First-principles data

## C₁₉H₁₀BrCl₃O (No. 2)
r2SCAN+rVV10 results
energy separation between the two highest valence bands: 0.21 eV

## HfH2Se (R3m)
r2SCAN results
energy separation between the two highest valence bands: 1.49 eV

## RbCaSbCl6 (P312)
r2SCAN+rVV10 results
energy separation between the two highest valence bands: 1.24 eV

## ZrNI (No. 166)
r2SCAN+rVV10 results
energy separation between the two highest valence bands: 0.00 eV

## Rb₂Mg₃SiAs₄ (No. 21)
r2SCAN+rVV10 results
energy separation between the two highest valence bands: 0.22 eV

## C₁₇H₁₈N₂O (No. 4)
r2SCAN+rVV10 results
energy separation between the two highest valence bands: 0.00 eV

## CdSnAsP (No. 9)
r2SCAN+rVV10 results
energy separation between the two highest valence bands: 0.06 eV

## Li₃Y₂ScS₆ (No. 12)
r2SCAN results
energy separation between the two highest valence bands: 0.01 eV

## C₁₃H₁₄O₇ (No. 15)
r2SCAN+rVV10 results
energy separation between the two highest valence bands: 0.00 eV

## C₉H₆N₂S (No. 2)
r2SCAN+rVV10 results
energy separation between the two highest valence bands: 0.00 eV

## KBaLaF₆ (No. 174)
r2SCAN results
energy separation between the two highest valence bands: 0.00 eV

## Sr₃MgSi₂O₈ (No. 164)
r2SCAN results
energy separation between the two highest valence bands: 0.00 eV